Computed values

[DFT (r2SCAN)] LaYbZn2 (Fm-3m): states at Fermi level with spin-orbit coupling = 1.27 per eV per atom
[DFT (r2SCAN)] YCr2C2 (Fddd): permittivity at 633 nm (ε1) = 3.0, permittivity at 633 nm (ε2) = 16
[DFT (r2SCAN)] Y2RuIn (P4/mmm): interband ε2 (0.5 eV) = 26, interband ε2 (0.75 eV) = 22, interband ε2 (1 eV) = 23, interband ε2 (1.25 eV) = 27, interband ε2 (1.5 eV) = 25, interband ε2 (2 eV) = 18
[DFT (r2SCAN)] Ca3Mg2Au2P4 (P-3m1): mean Bader charge (Ca) = 1.48 e, mean Bader charge (Mg) = 1.61 e, mean Bader charge (Au) = -0.67 e, mean Bader charge (P) = -1.58 e
[DFT (r2SCAN)] Sc3Ni2Au (P4/mmm): permittivity at 633 nm (ε1) = -1.1, permittivity at 633 nm (ε2) = 6.4
[DFT (r2SCAN)] VOF3 (Pna21): r2SCAN gap without the coupling = 3.60 eV
[DFT (r2SCAN)] BaLaZnNbO6 (P1): distance to the next valence band = 0.09 eV
[DFT (r2SCAN)] La6RuIr2Pd (R3): interband ε2 (0.5 eV) = 45, interband ε2 (0.75 eV) = 33, interband ε2 (1 eV) = 30, interband ε2 (1.25 eV) = 27, interband ε2 (1.5 eV) = 23, interband ε2 (2 eV) = 17
[DFT (r2SCAN)] MgNi2Zn2 (P4/mbm): mean Bader basin volume (Mg) = 6.1 Å³, mean Bader basin volume (Ni) = 16.2 Å³, mean Bader basin volume (Zn) = 13.7 Å³
[DFT (r2SCAN)] Mn2FeAl (Pmm2): states at the Fermi level per eV per atom of its element (Mn 3d) = 0.38, states at the Fermi level per eV per atom of its element (Fe 3d) = 0.78, states at the Fermi level per eV per atom of its element (Al 3p) = 0.18
[r2SCAN+rVV10] FrRbVS3 (C2/m): electron density of states mass = 4.1 m_e, effective density of conduction states at 300 K = 2.1e+20 per cm³, distance to the next conduction band = 0.36 eV, hole mass = 5.0 m_e, hole density of states mass = 8.9 m_e, effective density of valence states at 300 K = 6.7e+20 per cm³
[DFT (r2SCAN)] La2Cu2Al3 (C2/m): colour CIELAB (L*) = 81, colour CIELAB (a*) = -1, colour CIELAB (b*) = 0.00, colour CIELAB (C*) = 1
[DFT (r2SCAN)] Zr5Co2 (C2/c): electrons per atom (filled shells, Zr 4d) = 3.1, band centre from the Fermi level (filled shells, Zr 4d) = -1.85 eV, electrons per atom (filled shells, Co 3d) = 7.9, band centre from the Fermi level (filled shells, Co 3d) = -2.14 eV
[r2SCAN+rVV10] Mn3VTe8 (R-3m): bulk modulus = 32 GPa
[r2SCAN+rVV10] SrRhPdBi2 (P21/m): mean Bader basin volume (Sr) = 20.0 Å³, mean Bader basin volume (Rh) = 23.8 Å³, mean Bader basin volume (Pd) = 22.8 Å³, mean Bader basin volume (Bi) = 27.7 Å³
[r2SCAN+U shifted to the HSE06 gap] CoSb2O6 (P321): refractive index at 589 nm (across c) = 2.25, refractive index at 589 nm (along c) = 2.23